Simulation summary

Crystal & Case & Functional & Remark & Φ_(surface+adsorbate) [eV] \\
\hline
adsorbate-free Rh(111) & intact adsorbed TiI4, coverage = 1.01/nm2 & r2SCAN on r2SCAN+rVV10 geometries & partly dissociated, with a bond stretched by over 18%; at best metastable, as a reacted form is lower & 4.18 \\